| compound | space group | system | theory | remark | result |
|---|---|---|---|---|---|
| tetra-auricupride (CuAu) | - | +2% uniaxial strain along [100] | rMS-RPBEl | - | density of states within about 0.2 eV of the Fermi energy 0.275 states/eV per atom; average band velocity magnitude at E_F 9.953 10⁵ m/s; stress along the uniaxial loading direction (positive for tension) 1.335 GPa |
| trigonal Be2LiNaSb2 | No. 164 | - | HSE12 | - | computed E_g^dir 2.299 eV |
| Y2ZnAl | Amm2 | - | rev-vdW-DF2 | doubtful: it includes the strain energy of another functional's geometry | formation energy from the elements -0.38 eV per atom |
| monoclinic ZnMg3Si2O8 | No. 8 | +3% uniaxial strain along [001] | r²SCAN | - | energy difference ΔE with respect to the unstrained lattice 7.219 meV/atom; stress along the uniaxial loading direction (positive for tension) 8.641 GPa |
| VSbO5 | C2/c | - | HISS | - | computed band gap 4.57 eV |
| Y2Ga | I4/mcm | - | MACE-MPA-0 (machine-learned potential) | - | bulk modulus B 52 GPa |
| Sr2Cu2TiSe5 | C2/m | - | PBEsol | - | formation energy from the elements -1.17 eV per atom |
| tetragonal Al2AgSc3 | No. 123 | on the lattice of Sc3CuAl2 | HISS | - | computed band gap 0.00 eV |
| orthorhombic AlRuTa2 | No. 71 | - | HSE06 | - | density of states within about 0.2 eV of the Fermi energy 0.516 states/eV per atom; average band velocity magnitude at E_F 4.947 10⁵ m/s |
| cubic SnCuAgSc | No. 216 | - | BEEF-vdW | - | average volume per atom 18.7 Å3/atom |
| tetragonal Al2CuAgTe4 | No. 82 | +1% biaxial strain in the (100) plane | r²SCAN | - | computed band gap 1.53 eV |
| tetragonal Bi2MgO6 | No. 136 | +1% uniaxial strain along [001] | r²SCAN | - | average volume per atom 12.8 Å3/atom |